DFT results

Crystal & Case & Theory & Remark & Result \\
\hline
Pt(111)-(2×2)-O (θ = 1/4, fcc sites) & surface O atom (bonded to 3 Pt, and to Si of the adsorbate; 0.2 Å above the adsorbate-free surface's top heavy atom) beside reacted SiMe3Cl (split into C3H9Si (on O) and Cl (on Pt)), areal coverage of 0.94 per square nanometer & r²SCAN on r²SCAN+rVV10 geometries & other products may be lower & net Bader charge of the oxygen atom in the ground state -1.18 e; Bader charge on O in the core-hole state, including the charge of the hole -0.83 e \\
amorphous In-Ga-Zn oxide (In:Ga:Zn = 10:1:1) & Zn atom (neighbours O at 1.92, 2.04 and 2.07 Å; H at 1.65 Å; nearest metal Zn at 3.22 Å; 1.65 Å from the defect) at an O vacancy holding one H (charge -1; as H on metal; the missing O was bonded to 3 In and 1 Zn; nearest metals In at 2.1 Å, In at 2.1 Å, Zn at 2.2 Å, In at 2.6 Å and Zn at 3.7 Å) & r²SCAN ΔSCF & not checked against measurements; a learned potential made the glass; it may ionize in a larger cell; metals trap two of the electrons, and in HSE06 such forms are almost never as stable as charge +1; without the cell's charged background, about 0.2 eV higher per unit of positive charge & Zn 2p chemical shift in binding energy, referenced to the average of all Zn sites in the defect-free film 0.11 eV \\